I4/mmm Ba2ZrO4(110) on Pbca HfO2(010) by r²SCAN+rVV10 with HSE06 band edges -> barrier height for holes going from Ba2ZrO4 to HfO2 0.84 eV, barrier height for electrons going from HfO2 to Ba2ZrO4 -0.56 eV